Calculations on a bilayer of GaSe-type Ga2SSe (Se-Ga-Ga-S from the bottom) on H-MoTe2 in AbA BaaB stacking (sites lettered from the bottom, anions in capitals, strained to a common lattice) with HSE06 on r²SCAN+rVV10 geometries (remark: not checked against measurements) yield a calculated energy band gap of 1.35 eV.
Calculations on interstitial Cl in rhombohedral Bi2Te3 (R-3m) with r²SCAN+rVV10 with HSE06 band edges (remark: a lower state may be missing; this method missed its lab check) yield a maximum stable charge state of 1 e and a minimum stable charge state of -1 e.
Calculations on the initial uptake of bis(ethylcyclopentadienyl)ruthenium after the inhibitor acetylacetone (enol) (100 Pa; a full layer wherever it stays) on pristine Ru(0001) against a methylated amorphous SiO2 model of SiOCH bearing 2.8 Si-CH3 and 1.4 OH groups per nm² (p_precursor = 10 Pa) with transition-state theory on rev-vdW-DF2//r²SCAN+rVV10 (no better than guessing on published processes) (remark: this method missed its lab check on sticking probabilities; first steps on ideal surfaces, not a film's selectivity; one patch of a glass that a learned potential made; the limits are for a further step that takes 1 s or no time; the slab may have a lower form; this approach missed its lab check on selectivity; uptake on Ru(0001) is rough; uptake on SiOCH may be too high) yield a lower limit of log10 of the uptake-rate ratio Ru(0001)/SiOCH at 150 °C of 13.7 and an upper bound for the uptake rate on Ru(0001) relative to that on SiOCH, as log10, at 150 °C of 16.7.
With LAK on r²SCAN geometries, we obtain for an O atom (bonded to 4 In; 3.59 Å from the defect) at an O vacancy holding one H (charge +1; as H on metal; the missing O was bonded to 4 In; nearest metals In at 2.0 Å, In at 2.3 Å, In at 2.6 Å, In at 2.7 Å and Ga at 3.4 Å) in amorphous multicomponent oxide with In, Ga and Zn cations in a mole ratio of 10:1:1 (remark: such values missed their lab check; a learned potential made the glass) a ¹⁷O quadrupolar coupling constant C_Q of 2.20 MHz.
With PBEsol on r²SCAN+rVV10 geometries, we obtain for a free-standing (100) slab of antipolar orthorhombic (Pbca) HfO2 with 6 cation layers (Miller indices referred to a 10.0 × 5.2 × 5.0 Å cell, 1 HCl adsorbed per 26 Å² surface cell on each side) (remark: not checked against measurements) a surface energy per unit area (mean of both faces, relative to the crystal and free HCl at 0 K) of 0.77 J m-2, a formation energy relative to monoclinic P21/c bulk and gas-phase HCl at 0 K of 253.3 meV per cation, a bulk energy of the parent phase with respect to monoclinic P21/c bulk of 42.3 meV per cation and an energy of adsorption on the initially bare film, per HCl (negative when energetically favoured) of -1.932 eV.
With r2SCAN, we obtain for a Ga atom (bonded to 3 O and 1 H; to 4 O without the defect; 1.73 Å from the defect) at an O vacancy holding one H (charge -1; as H on metal; the missing O was bonded to 1 In and 2 Ga; nearest metals Ga at 1.7 Å, Ga at 1.8 Å, In at 2.5 Å, Ga at 3.4 Å and Zn at 3.4 Å) in amorphous InGaZnO4 generated with a cooling rate of 270 K/ps (remark: such values missed their lab check; a learned potential made the glass; metals trap two of the electrons, and in HSE06 such forms are almost never as stable as charge +1; includes a lasting rearrangement of the glass) a nuclear quadrupole coupling constant C_Q of ⁷¹Ga of 28.5 MHz and an asymmetry parameter η of the electric field gradient tensor of 0.54.
With RPBE on r²SCAN geometries, we obtain for Cu impurity in nickel monosilicide (Pnma, #62) (chemical potentials bounded by the elemental phases or spontaneous vacancy formation, competing compounds not considered) (remark: the same calculation in r2SCAN missed its lab check) an equilibrium activation energy for diffusion by the Ni vacancy mechanism, relative to its most stable site (Ni-rich limit) of 5.34 eV, an equilibrium activation energy for diffusion by the Si vacancy mechanism, relative to its most stable site (Ni-rich limit) of 1.79 eV, an equilibrium activation energy for diffusion by the Ni vacancy mechanism, relative to its most stable site (Si-rich limit) of 3.11 eV and an equilibrium activation energy for diffusion by the Si vacancy mechanism, relative to its most stable site (Si-rich limit) of 3.26 eV.
Calculations on HfCl4 adsorbed on bare Cu(111) slab (A = 0.88 nm² per cell) with r²SCAN+rVV10 yield an adsorption-induced change in cell dipole moment, positive with the positive end outward of -0.14 e Å, an adsorbate-induced work function shift of 0.31 eV, a zero-point vibrational energy correction to E_ads of 0.00 eV and an entropy change upon adsorption within the harmonic approximation, T = 250 °C, p = 1 bar of -166 J/(mol K).
Calculations on Hg on Zn's site at the I1 stacking fault on (0001) in ZnO (P63mc) (charge 0) with HSE06 on r²SCAN geometries (remark: not checked against measurements) yield a ΔE_seg (site adjacent to the fault plane, nearest position, negative = segregation favored) of -0.043 eV.
Calculations on MoO2Cl2 adsorbed on a full inhibitor layer of HCOOH (bound by HCOOH → CHO2* + ½ H2; 7.2 per nm²), less one molecule per cell, on bare Mo(110) slab (A = 1.54 nm² per cell) with transition-state theory on rev-vdW-DF2//r²SCAN+rVV10 (remark: not checked against measurements; with estimated vibrations) yield an Arrhenius Ea for molecular desorption at 400 °C of 1.59 eV, a log10(k_des/s⁻¹) for molecular desorption at 250 °C of 2.8, a log10(k_des/s⁻¹) for molecular desorption at 400 °C of 6.2 and a log10(k_des/s⁻¹) for molecular desorption at 550 °C of 8.4.
With ωB97X-D3(BJ), we obtain for gaseous Pt(CH3C(O)CHC(CH2)O)(acac) (acac: acetylacetonate) a magnitude of the dipole moment of 0.32 D.
With ωB97X-D3(BJ), we obtain for gaseous BH2(OiPr) (name: isopropoxyborane) a zero-point vibrational energy (ZPVE) of 3.290 eV.
With r²SCAN+rVV10//rev-vdW-DF2, we obtain for O3* → O2* + O* on Ir(211) (remark: the same calculation in rev-vdW-DF2 missed its lab check; it probably has a faster way to split; no saddle, as the path falls straight to the products) a peak energy of the proposed reaction pathway with respect to the gaseous reactant of -3.92 eV.
With r²SCAN+rVV10 with PBEsol's Born charges and ε∞, we obtain for rutile TiO2 with 1 Gd_Ti and 1 H_i per 8-f.u. cell (lowest in energy of the configurations sampled, zero-stress P1 structure, undistorted rutile axes a ≤ b, monodomain at 0 K with strain held fixed) (remark: this method missed its lab check; the cell is polar, so this may be a frozen ferroelectric's response; undoped rutile TiO2 comes out much too soft) a c-axis large-signal dielectric constant κ for a ±1 MV/cm field swing of 66.6, an induced polarization P_ind at E = 1 MV/cm (along c, stiffer polarity) of 5.66 μC/cm², an energy-storage density W at E = 1 MV/cm (E ∥ c, stiffer polarity) of 2.78 J/cm³, a P(1 MV/cm) − P(0) along c in the softer sense of 5.95 μC/cm² and a dielectric energy storage density at 1 MV/cm along the more polarizable of the +c and −c directions of 3.00 J/cm³.
Calculations on the reaction SiH2(g) → SiH2* (addition to dangling bonds; the Si atom bridges the two sites) at the two atoms of one dimer (bare Si and bare Si) on clean Si(001)-2×1 (2.36 nm² cell) with r²SCAN+rVV10 (remark: not checked against measurements; a structure isn't fully relaxed) yield a reaction energy from separated reactants to product of -3.72 eV.
With r2SCAN, we obtain for Ag replacing Ga in monoclinic gallium sesquioxide (at the Ga site with 6 O neighbors (average distance 2.00 Å), spin moment 2 μB in the 0 charge state and 1 μB in the -1 charge state) a configuration coordinate displacement ΔQ for the 0/-1 transition of 1.98 amu^½ Å and a ΔR_max between charge states 0 and -1 of 0.24 Å.
With PBEsol, we obtain for the band of the antisymmetric N-C stretch of CH3 bonded to N (mixed with the skeletal bend at Hf bonded to three N and three Ru; one mode per cell) at the reacting site after the step Hf(NMe2)4 → Hf(NMe2)3* + NMe2* on Ru(0001) (clean) (in-plane cell area of 1.0 nm²) (remark: such values missed their lab check in r2SCAN+rVV10; the product may have lower forms) a harmonic wavenumber of 1173 cm^-1.
Calculations on the Σ3 [1-10](112) symmetric tilt grain boundary in NiAl of CsCl type, doped with O on an interstitial site (0.80 nm² per solute atom) with RPBE (remark: not checked against measurements) yield an energy of the solute at its most stable segregation site minus that at an interstitial site in bulk NiAl of -0.97 eV.
With r2SCAN, we obtain for a gallium dangling bond back-bonded to three nitrogen atoms near the interface of Al2O3 with the (0001) surface of Al0.25Ga0.75N (0.9 Å into the Al0.25Ga0.75N from interface 1, the Ga face, (0001), of Al0.25Ga0.75N against Al2O3, total charge 0, reaction: Ga• + NH3 → Ga-NH2 + H) (remark: one path at one site in one model; the released atom ends up bonded, not free; only H's modes are counted, with one too many at the saddle; not checked against measurements) a ZPE correction to Ea,fwd with ordinary hydrogen (protium) of -0.226 eV, a change in forward barrier height due to zero-point energy, deuterated of -0.160 eV, a ΔZPE of the reverse barrier with hydrogen of -0.002 eV, a ΔE_ZPE,rev (D) of -0.002 eV, a ZPE correction to ΔE_rxn with ordinary hydrogen (protium) of -0.224 eV and a ZPE correction to ΔE_rxn with D in place of H of -0.158 eV.
Calculations on a N-on-Si antisite in β-trisilicon tetranitride (charge -1, C1 symmetry, local vibrational mode: the highest of 2 found about its light atoms, mainly a stretch of N-N) with PBEsol at r²SCAN's lattice (remark: the defect has a further local mode, which wasn't calculated; may lie within the host's longitudinal optical band) yield a harmonic wavenumber of 1132 cm^-1.
Calculations on an O atom (bonded to 1 Ga and 3 Zn; 2.95 Å from the defect) at an O vacancy (charge 0; the missing O was bonded to 1 In, 1 Ga and 2 Zn; nearest metals Ga at 1.6 Å, In at 1.7 Å, Zn at 2.4 Å, Zn at 2.5 Å and Zn at 3.5 Å) in amorphous multicomponent oxide with In, Ga and Zn cations in a mole ratio of 4:1:1 with LAK on r²SCAN geometries (remark: such values missed their lab check; a learned potential made the glass; the sign means little, as η is near 1) yield a ¹⁷O quadrupolar coupling constant C_Q of 1.59 MHz.
With PBEsol on HSE06 geometries, we obtain for P replacing C neighboring interstitial H in 4H-carborundum (4H polytype, charge +1, spin 1/2, on the hexagonal site of C, about Cs symmetry, nucleus: Si with 3 C at 1.85 to 1.86 Å and 1 P at 2.18 Å, 3.88 Å from the atom with the most spin) (remark: this charge is never the stable one; the isotropic part lacks core polarization) a ²⁹Si isotropic hf coupling (Axx + Ayy + Azz)/3 of -71.0 MHz and an anisotropic HF interaction constant b for ²⁹Si (defined by A∥ = a + 2b) of -15.8 MHz.
Calculations on the reaction Ti(CH3CH(CH3)O)4(NH3)* → Ti(CH3CH(CH3)O)3(NH3)* + CH3CH(CH3)O* on N/Ti-terminated TiN(100) with harmonic transition-state theory on r²SCAN+rVV10//rev-vdW-DF2 (remark: the same calculation in rev-vdW-DF2 missed its lab check on barriers) yield a decadic logarithm of the forward rate coefficient in s⁻¹ at 200 °C of 0.5, a decadic logarithm of the forward rate coefficient in s⁻¹ at 300 °C of 2.6 and a decadic logarithm of the forward rate coefficient in s⁻¹ at 400 °C of 4.1.
Calculations on Na replacing Ce in ceria (ceric oxide) (Fm-3m, #225) with HSE06 yield a maximum stable charge state of 1 e and a minimum stable charge state of -3 e.
With PBEsol, we obtain for BaTiO3 (perovskite, 8 f.u. cell, 2 Sn in place of Ti) (one quasi-random cell, stress-free, space group Cm, pseudocubic axes a ≤ b ≤ c, single domain at 0 K and fixed strain) (remark: the same calculation in r2SCAN+rVV10 missed its lab check; the cell is polar, so this may be a frozen ferroelectric's response) a minimum principal static relative permittivity of 25.6, a principal static dielectric constant ε2 (ε1 ≤ ε2 ≤ ε3) of 43.4 and a largest principal component of the total (electronic + ionic) static dielectric tensor of 46.2.
With r²SCAN ΔSCF on r²SCAN+rVV10 geometries, we obtain for a Cl atom (bonded to B; one of 3 alike) of intact adsorbed BCl3 on α-cristobalite SiO2(101) surface with 2.4 OSi(CH3)3 and 2.4 OH groups per nm² (0.61 nm⁻² coverage) (remark: not checked against measurements; one of several forms of this termination; at best metastable, as a reacted form is lower) a ΔBE(Cl 2p3/2) vs. Cl bonded to B in BCl3(g) of -2.59 eV, a Cl 2p3/2 BE shift, initial-state part (reference: Cl bonded to B in gas-phase BCl3) of -1.52 eV and a final-state term of ΔBE(Cl 2p3/2) vs. gas-phase BCl3 (reference Cl bonded to B) of -1.07 eV.
With HSE06 (relaxed in HSE06), we obtain for oxygen vacancy in amorphous In–Ga–O (In:Ga = 1:1) (sample average) (remark: a learned potential made the glass; not checked against measurements; the RPA puts such levels lower in energy) a CTL (+2/0) depth from the CBM, most stable site at each charge of -0.21 eV.
With r²SCAN+rVV10 on rescaled rev-vdW-DF2 geometries, we obtain for Pt substituting for one Co atom 1.9 Å beneath the (0001) surface of ferromagnetic Co (remark: the same calculation in rev-vdW-DF2 missed its lab check on pure metals) a formation energy of substitutional Pt on the Co site, referenced to solid Pt and ferromagnetic solid Co of -0.05 eV and an E_seg (vs. equivalent site 4.0 Å deep, negative when this site is preferred) of 0.15 eV.
With PBE0-D3(BJ)//ωB97X-D3(BJ), we obtain for gaseous MoMeCl4 (name: tetrachloro(methyl)molybdenum) (remark: not checked against measurements) a vertical IP of 8.84 eV, an adiabatic ionization energy (rearranged cation) of 8.02 eV, an EA_v of 3.19 eV, an EA_ad of 3.63 eV and a vertical electron detachment energy of the anion of 3.80 eV.
With transition-state theory on optB88-vdW//r²SCAN+rVV10 (no better than guessing on published processes), we obtain for the initial uptake of PCl3 with no inhibitor on bare Si(100), with buckled dimers (p(2×2)) versus dried amorphous SiO2, with strained, exposed Si and 1.4 free OH per nm² (p_precursor = 10 Pa) (remark: r2SCAN+rVV10 missed its lab check on sticking probabilities; first steps on ideal surfaces, not a film's selectivity; one patch of a glass that a learned potential made; the limits are for a further step that takes 1 s or no time; the slab has a lower form; this approach missed its lab check on selectivity; uptake on bare Si may be too high) a lower limit of the log10 uptake rate ratio (bare Si to dried SiO2) at 400 °C of 4.3, a lower limit of the log10 uptake rate ratio (bare Si to dried SiO2) at 500 °C of 4.3, a lower limit of the log10 uptake rate ratio (bare Si to dried SiO2) at 600 °C of 4.2, a log10 relative uptake rate on bare Si vs. dried SiO2 at 400 °C (upper limit) of 6.7, a log10 relative uptake rate on bare Si vs. dried SiO2 at 500 °C (upper limit) of 8.1 and a log10 relative uptake rate on bare Si vs. dried SiO2 at 600 °C (upper limit) of 8.1.
With r²SCAN+rVV10, we obtain for one N2 molecule in amorphous SiO2 with one OH group to six Si (modelled as Si36O75H6) (at one cell's bottleneck, in a ring of 10 Si and 10 O atoms, centred 2.31 Å from the nearest atom of the undisturbed glass, closest contact N to O 2.62 Å, at the transition state) (remark: the glass is a bond-switching model; the top is approximate, as no saddle converged) a guest harm. vib. freq. (highest, glass fixed) of 2490 cm^-1, a 2nd highest harmonic normal-mode frequency of the gas species with the glass network fixed of 260 cm^-1, a 3rd highest harmonic vibrational wavenumber of the guest in the rigid glass of 240 cm^-1, a harmonic wavenumber ν̃ of the 4th highest guest mode in a rigid glass matrix of 120 cm^-1 and a harmonic wavenumber ν̃ of the 5th highest guest mode in a rigid glass matrix of 90 cm^-1.
With HSE06, we obtain for Sb replacing Al in alpha-aluminum(III) oxide (charge -1, spin 1/2, about C3 symmetry, nucleus: Al with 6 O at 1.90 to 1.94 Å, 3.13 Å from the atom with the most spin) an e²qQ/h of ²⁷Al of 1.90 MHz, a ηQ of 0.00, a ∫(ρ↑ − ρ↓) dV over the atom's Voronoi cell of 0.000 electrons, a net s-electron spin within the atom's projector augmented-wave sphere of -0.001 electrons, a spin-up minus spin-down p occupation in the atom's PAW sphere of -0.001 electrons and an atomic d spin population ρd (PAW sphere) of -0.001 electrons.